First-principles data

clean TiN(100) vs. amorphous Si3N4 (4.3 NH2/nm², 4.3 NH/nm²), initial uptake of bis(cyclopentadienyl)ruthenium after the inhibitor trimethoxy(propyl)silane (100 Pa; a layer with a one-molecule gap in each cell wherever it stays), precursor pressure at the surface 10 Pa
functional: transition-state theory on optB88-vdW//r²SCAN+rVV10 (no better than guessing on published processes)
remark: r2SCAN+rVV10 missed its lab check on sticking probabilities; first steps on ideal surfaces, not a film's selectivity; one patch of a glass that a learned potential made; the slab has a lower form; this approach missed its lab check on selectivity
log₁₀ of the uptake-rate ratio of TiN(100) to Si3N4 at 150 °C: 21.4